formula & case & functional & remark & result \\
\hline
Pd-doped Rh(111) (one substitutional Pd in the topmost layer) & - & r2SCAN+rVV10 on rescaled rev-vdW-DF2 geometries & the same calculation in rev-vdW-DF2 missed its lab check on pure metals; the slab may have a lower magnetic state & substitutional formation energy E_form (Pd supplied by solid palladium, Rh removed to solid rhodium) -0.18 eV; segregation energy relative to the equivalent site 4.3 Å below the surface (negative if this site is favored) -0.50 eV \\
InP(110) slab, initially bare, with Br surface coverage of 12.2 atoms per square nanometre & reaction 1/2 Br2(g) → Br(surface), 1.47 nm² surface cell & r2SCAN+rVV10 & this method missed its lab check on metals; a rebuilt layer, which a real surface needn't reach & mean reaction energy between zero coverage and this coverage -1.43 eV; mean ΔE_rxn from 10.9 nm⁻² up to this coverage -1.34 eV \\